First-principles data

Compound & Space group & System & experimental value & Functional & Remark & Result \\
\hline
gas-phase reaction InH2(OH) → InH2 + OH & - & - & - & a collision-limit estimate on r2SCAN-D4//PBE0-D3(BJ) & not checked against measurements & log10(k∞,max/s⁻¹) at 200 °C -24.0; log10(k∞,max/s⁻¹) at 300 °C -16.9; log10(k∞,max/s⁻¹) at 400 °C -11.8 \\
hydroxylated m-ZrO$_2$(-111), bridging OH coverage 4.5 nm⁻² & - & reaction [C6H6N]* + MoCl5 → Cl* + [C6H6N]MoCl4* at a full inhibitor layer of aniline (bound by aniline + OH* → C6H6N* + H2O; 2.3 per nm²), 1.33 nm² supercell, gas pressure 10 Pa & - & transition-state theory on rev-vdW-DF2//r2SCAN+rVV10 & not checked against measurements; from a constrained structure, not a true saddle; in the adsorbed product the ligand only bridges to the surface; the product can fall back, so it assumes a further step that takes 1 s; with estimated vibrations & log10 of the net turnover frequency in s⁻¹ at 250 °C, neglecting competing reactions -0.1; log10 of the net turnover frequency in s⁻¹ at 400 °C, neglecting competing reactions -2.6; log10 of the net turnover frequency in s⁻¹ at 550 °C, neglecting competing reactions -4.6 \\
threefold-coordinated N with a dangling bond (bonded to two Al and one Ga) near Si$_3$N$_4$/Al$_{0.25}$Ga$_{0.75}$N interfaces on polar Al$_{0.25}$Ga$_{0.75}$N faces & - & 0.8 Å into the Al0.25Ga0.75N from interface 2, the N face, (000-1), of Al0.25Ga0.75N against Si3N4, total charge 0, reaction: N-H + H′2 → N-H′ + HH′ & - & RPBE & one path at one site in one model; an end point may not be fully relaxed; the path dips below its end; not checked against measurements & total-energy change from initial to final state 0.00 eV \\
ZnTe & F-43m & (110) APB, one fault every 32 Å, translated parallel to the plane from the ideal position, stretched 3% perpendicular to it at constant stress, mechanical work included & - & TASK on r2SCAN geometries & not checked against measurements & calculated BGN 1.447 eV; ΔE$_{VBM}$ (E$_{VBM}$ minus that of the perfect crystal) 0.546 eV; conduction band minimum relative to that of the pristine bulk -0.900 eV \\
InGaZnO$_4$ in a low-density amorphous state at 5.24 g/cm³ & - & In atom (with a share of the trapped electrons; neighbours O at 2.07, 2.11 and 2.12 Å; nearest metal In at 2.77 Å; 1.46 Å from the defect) at an O vacancy (charge 0; the missing O was bonded to 3 In and 1 Zn; nearest metals In at 1.5 Å, In at 2.0 Å, Zn at 2.8 Å, In at 2.8 Å and In at 3.3 Å) & - & r2SCAN meta-GGA & such values missed their lab check, which had only other elements; a learned potential made the glass & nuclear quadrupole interaction constant C_Q(¹¹⁵In) 248 MHz; quadrupolar asymmetry parameter η$_Q$ 0.32 \\
elementary step cyclo[CH(SiCl)CHCHCHCH]_ads → Cp_ads + SiCl_ads at the silicon-terminated NbSi$_2$(10-12) surface & - & - & - & RPBE//rev-vdW-DF2 & the barrier may be too low, as DFT didn't follow the whole path & activation energy (E$_a$) relative to the adsorbed reactant state 0.37 eV \\
a-Si$_3$N$_4$ surface bearing 4.3 NH$_2$ groups and 4.3 NH groups per nm² & - & reaction N-H* + HfCl4 → N-HfCl3* + HCl at a full inhibitor layer of butyltrihydroxysilane (bound by Si(nBu)(OH)3 + NH2* → SiC4H11O3* + NH3; 3.4 per nm²), 1.16 nm² of surface per supercell & - & r2SCAN+rVV10 & not checked against measurements; its edge-sharing tetrahedra may be unusually reactive; one patch of a glass that a learned potential made; the slab has a lower form & reaction energy with the products still adsorbed, referenced to the separated reactants 0.87 eV \\
AlAs & - & C incorporated on the As sublattice (C$_{\mathrm{As}}$), q = -1, no scattering by free electrons or holes & - & HSE06 (partly with r2SCAN force constants) + T-matrix and Boltzmann transport & the same calculation in r2SCAN missed its lab check on dopants that give free carriers; the defect's scattering is probably a little low & defect concentration for a 10% reduction in lattice thermal conductivity at room temperature 5.6e+18 cm⁻³; defect concentration for a 50% reduction in lattice thermal conductivity at room temperature 8.6e+19 cm⁻³ \\
amorphous In-Ga-Zn oxide (In:Ga:Zn = 3:1:1) & - & In atom (neighbours O at 2.03, 2.08, 2.20 and 2.36 Å; H at 1.86 Å; nearest metal In at 3.09 Å; 1.86 Å from the defect) at an O vacancy holding two H (charge +2; as one H on metal and a hydroxyl; the missing O was bonded to 2 In and 2 Zn; nearest metals In at 2.0 Å, Zn at 2.2 Å, In at 2.4 Å, Zn at 2.7 Å and Zn at 3.1 Å) & - & HSE06 ΔSCF on r2SCAN geometries & not checked against measurements; a learned potential made the glass; without the cell's charged background, about 0.2 eV higher per unit of positive charge & In 3d core-level binding energy shift relative to the In average in the defect-free film 0.52 eV \\
gas-phase reaction Ge(CH2SiMe3)Cl3 → GeCl3 + CH2SiMe3 & - & - & - & ωB97M(2)//PBE0-D3(BJ) & - & bond dissociation enthalpy (BDE) at 298 K 345.1 kJ mol⁻¹ \\
substrate-free Hf$_{0.5}$Zr$_{0.5}$O$_2$ film with a thickness of 6 cation layers, cut parallel to the (100) plane of the polar Pca21 crystal & - & P$_s$ along c, interleaved Hf and Zr atomic layers, double-sided HF adsorption, 1 per side per 26 Å² cell & - & r2SCAN on r2SCAN+rVV10 geometries & not checked against measurements & surface formation energy (mean of both faces, relative to the crystal and free HF at 0 K) 0.1 J m-2; excess energy over the bulk monoclinic (P21/c) polymorph and free HF molecules at 0 K 77.9 meV per cation; polymorph energy of the bulk from which the slab was cut, measured from the monoclinic (P21/c) bulk 54.6 meV per cation; ΔE per adsorbed HF with respect to the clean film (negative when adsorption is favored) -2.410 eV \\
amorphous indium gallium zinc oxide with an atomic ratio of In:Ga:Zn = 2:1:2 & - & O atom (bonded to 1 In and 2 Zn; 3.52 Å from the defect) at an O vacancy holding one H (charge +1; as H on metal; the missing O was bonded to 1 In, 1 Ga and 1 Zn; nearest metals Ga at 1.6 Å, Zn at 2.0 Å, In at 2.4 Å, Zn at 3.5 Å and Zn at 3.7 Å) & - & r2SCAN meta-GGA & such values missed their lab check; a learned potential made the glass & NQCC C_Q for ¹⁷O 3.71 MHz; quadrupolar asymmetry parameter η$_Q$ 0.14 \\
AlSb & - & H interstitial (H$_{\mathrm{i}}$), q = -1 & - & r2SCAN + T-matrix & not checked against measurements; the defect's scattering is probably a little low; a weak resonance can come from the cell's size & ν$_{res}$ for phonon scattering 3.1 THz \\
Si$_{0.5}$Ge$_{0.5}$(100) (2×1) reconstruction with one H on each atom of the dimers & - & etch step (*Ge)(*GeH)(*Si)SiH + F2(g) → (*Ge)(*Si)SiHF + *GeHF (F2 breaking the Si-Ge dimer bond), one Si at the site coordinated before the step to H at 1.49 Å, Si at 2.36 Å and Ge at 2.40 and 2.45 Å, 1.22 nm² simulation cell & - & HSE06-D3(BJ)//r2SCAN+rVV10 & not checked against measurements; one random arrangement of the alloy & reaction energy referenced to the separated reactants -6.95 eV; ΔE (separated reactants → product, best site) -7.05 eV \\
HF$_2$⁻ attack on SiHF$_2$-H in water leading to Si–H cleavage & - & with 3 extra explicit water molecules and 1 M etchant, via an associative route & - & LC-ωPBE-D3(BJ)/SMD//B3LYP-D4 & this method missed its lab check; in ωB97M-V/SMD it lies below a neighboring minimum, so is no barrier from that side & relative Gibbs energy of TS2 (Si-F formation and H transfer, 25 °C, separated reactants = 0) 22.5 kJ mol⁻¹ \\
Al(557) surface & Fm-3m & miscut from (111), without reconstruction & Al (Fm-3m): work function = 4.2 eV (approximate) & DFT (PBEsol) & not checked against measurements & work function Φ 4.2 eV \\
amorphous indium gallium zinc oxide with an atomic ratio of In:Ga:Zn = 2:1:1 & - & O atom (bonded to 4 In; 2.72 Å from the defect) at interstitial H (charge -1; as H on metal; nearest metals Zn at 1.6 Å, In at 2.0 Å, In at 2.4 Å, Zn at 2.8 Å and Ga at 3.7 Å) & - & LAK on r2SCAN geometries & such values missed their lab check; a learned potential made the glass; usually not the lowest form at this charge; includes a lasting rearrangement of the glass & NQCC C_Q for ¹⁷O 1.67 MHz \\
one hydrogen atom introduced into the amorphous TiSi structure & - & most stable site in one supercell, with Ti atoms at 1.84, 1.90, 1.94 and 1.96 Å & - & r2SCAN meta-GGA & a learned potential made the glass & hydrogen vibrational wavenumber in the fixed host (lowest of three modes) 1059 cm⁻¹; intermediate of the three vibrational eigenfrequencies of the H atom in a static host 1186 cm⁻¹; highest of the three H vibrational frequencies with host atoms fixed 1397 cm⁻¹ \\
ligand-exchange intermediate for MoOCl$_4$(g) + Al(CH$_3$)$_3$(g) → MoO(CH$_3$)Cl$_3$(g) + Al(CH$_3$)$_2$Cl(g) & - & on the singlet surface, new bonds made with the old ones still present & - & ωB97M-V//ωB97X-D3(BJ) & not checked against measurements & enthalpy relative to the separated reactants at 298 K -40.5 kJ mol⁻¹ \\
interstitial O in amorphous In-Ga-Zn oxide (In:Ga:Zn = 1:3:6) & - & charge 0, as a peroxide ion, with O bonded to Ga at 2.25 Å, In at 2.27 Å, and O bonded to Ga at 1.92 Å, Zn at 2.03 Å, Zn at 2.27 Å & - & r2SCAN meta-GGA & a learned potential made the glass & bond distance R_O–O 1.501 Å; highest harmonic wavenumber of the defect with the host atoms frozen 808 cm⁻¹; average net Bader charge on that O -0.73 e \\
monoclinic (P21/c) ZrO2 with Y on 12.5% of the cation sites and compensating vacancies on 3.12% of the O sites, with the dopants filling adjacent cation planes in turn, normal to the polar phase's c axis & - & stress-free, Zr28Y4O62 cell & - & r2SCAN+rVV10 & - & shortest edge length of the pseudo-cubic unit cell 5.180 Å; second-longest pseudocubic lattice parameter 5.239 Å; longest pseudocubic axis 5.337 Å \\
amorphous-phase Si$_4$O$_5$N$_2$ & - & one CO molecule, lowest-energy interstitial site of one cell, centre 2.68 Å from the nearest pristine host atom, shortest contact with the host C···O 2.64 Å & - & r2SCAN on r2SCAN+rVV10 geometries & not checked against measurements; a learned potential made the glass; for the intact gas, which may also react with the glass & E$_{sol}$ (vs. free gas, < 0 if bound) 0.11 eV \\
gas-phase reaction TiCpEt3 → TiCpHEt2 + C2H4 & - & - & - & transition-state theory on PBE0-D3(BJ) & not checked against measurements & log10(k∞/s⁻¹) at 200 °C -3.2; log10(k∞/s⁻¹) at 300 °C -0.4; log10(k∞/s⁻¹) at 400 °C 1.6 \\
gaseous SiH3(vinyl)⁺ & - & doublet, cation of: vinylsilane & - & ωB97X-D3(BJ) & - & shortest central atom–ligand distance d(Si–H) 1.471 Å; longest centre–ligand distance r$_{max}$(Si–H) 1.482 Å; central atom–ligand distance d(Si–C) 1.943 Å; min ∠C-Si-H 98 degrees; largest ∠C–Si–H 107 degrees; minimum H-Si-H angle 114 degrees \\
GaAs & - & B incorporated on the As sublattice (B$_{\mathrm{As}}$), BTE-RTA, T = 300 K, q = -2, n$_{def}$ = 1e20 cm⁻³, carrier-phonon scattering not included & - & r2SCAN + T-matrix and Boltzmann transport & this method missed its lab check on dopants that give free carriers; the defect's scattering is probably a little low & phonon frequency at 50% cumulative lattice thermal conductivity 1.5 THz; MFP below which phonons contribute 50% of the lattice thermal conductivity 270 nm \\
Ir & Fm-3m & stretched along [210], otherwise unconstrained & - & DFT (PBEsol) & past the first instability in r2SCAN & Cauchy stress at 8.8% tensile strain 32.9 GPa; Cauchy stress at 10% tensile strain 33.9 GPa; Cauchy stress at 11.2% tensile strain 33.5 GPa; Cauchy stress at 12.5% tensile strain 31.6 GPa \\
gaseous SbHMe & - & name: hydrido(methyl)antimony & - & ωB97X-D3(BJ) & - & central atom–ligand distance d(Sb–H) 1.707 Å; Sb–C distance 2.151 Å; θ_C-Sb-H 93 degrees \\
In$_2$O$_3$ with an amorphous structure & - & O atom (neighbours In at 2.13 Å (which has 6 O), In at 2.15 Å (5 O), In at 2.18 Å (6 O), In at 2.43 Å (5 O); 3.04 Å from the defect) at an O vacancy (charge +2; the missing O was bonded to 3 In; nearest metals In at 2.1 Å, In at 2.5 Å, In at 3.3 Å, In at 3.4 Å and In at 3.5 Å) & - & r2SCAN with half a core hole & such values missed their lab check; a learned potential made the glass; includes a lasting rearrangement of the glass & E$_{onset}$(with defect) − E$_{onset}$(without defect) for the same atom's O K-edge absorption -0.71 eV; O K-edge XAS spectral centroid relative to that of the same atom in the absence of the defect -0.11 eV \\
GaN & - & Ga vacancy paired with Al incorporated on the Ga sublattice (V$_{\mathrm{Ga}}$–Al$_{\mathrm{Ga}}$), charge -2, spin 1/2, about C1 symmetry, nucleus: Ga with 4 N at 1.92 to 1.97 Å, 1.92 Å from the atom with the most spin & - & r2SCAN on HSE06 geometries & the isotropic part lacks core polarization; in a test radical the isotropic part was over 25% off the all-electron value & A$_{iso}$(⁶⁹Ga) -102 MHz; anisotropic part (A∥ − a$_{iso}$)/2 of the ⁶⁹Ga hyperfine interaction 1.13 MHz \\
amorphous indium gallium zinc oxide with an atomic ratio of In:Ga:Zn = 1:3:2 & - & Zn atom (bonded to 5 O; 3.28 Å from the defect) at an O vacancy holding one H (charge +1; as H on metal; the missing O was bonded to 1 In, 1 Ga and 1 Zn; nearest metals Zn at 1.7 Å, Ga at 2.0 Å, In at 2.6 Å, Ga at 3.1 Å and Ga at 3.2 Å) & - & r2SCAN meta-GGA & such values missed their lab check; a learned potential made the glass & C_Q (e²qQ/h) of ⁶⁷Zn 17.2 MHz; quadrupolar asymmetry parameter η$_Q$ 0.82 \\
clean TiN(100) surface & - & reaction Ru(PhEt)(Et-chd) → Ru(PhEt)* + Et-chd* (Ru(PhEt)(Et-chd) = (1-ethyl-1,4-cyclohexadiene)(ethylbenzene)ruthenium) at a full inhibitor layer of aniline (bound by aniline → C6H6N* + ½ H2; 4.5 per nm²), 1.78 nm² supercell, gas pressure 10 Pa & - & transition-state theory on optB88-vdW//r2SCAN+rVV10 & not checked against measurements; a structure isn't fully relaxed; a surface atom is drawn up, over an unknown barrier; from a constrained structure, not a true saddle; its electronic state is in doubt; with estimated vibrations & k$_B$ T² d ln k/dT for the reaction from the adsorbed state at 250 °C 6.01 eV; log10 k$_{fwd}$ (k$_{fwd}$ in s⁻¹, adsorbed reactant) at 250 °C -44.0; log10 of the probability of reaction per gas-surface collision at 250 °C -56.8 \\
monolayer SnSe$_2$ on monolayer ZrSe$_2$ (parallel, AbC AbC stacking) & - & bottom-up stacking notation, uppercase anions, strained into a commensurate 1×1 cell & - & optB86b-vdW & not checked against measurements & calculated VBM–CBM gap 0.4 eV \\